{"formula": "diamond cubic Si", "sg": "Fd-3m", "case": "N on Si's site next to interstitial O, charge +1, Cs symmetry, local vibrational mode: the 3rd highest of 3", "xc": "HSE06 at r2SCAN's lattice", "harmonic wavenumber (64-site cell, one k-point) [cm-1]": 572}
{"formula": "(101) facet of SiO2 (α-cristobalite) terminated by NH2 at an areal density of 4.9 nm⁻²", "case": "band of the wag of NH2 bonded to Si (mixed with the Si-N stretch of NH2 bonded to Si; 2 modes per cell) at the reacting site after the step N-H* + HfCl4 → N-HfCl3* + HCl, in-plane cell area of 1.6 nm²", "xc": "HSE06-D3(BJ)", "remark": "such values missed their lab check in r2SCAN+rVV10; one of several forms of this termination; the product may have lower forms; less sure, as it couples to atoms that were held", "harmonic wavenumber (intensity-weighted mean) [cm-1]": 613}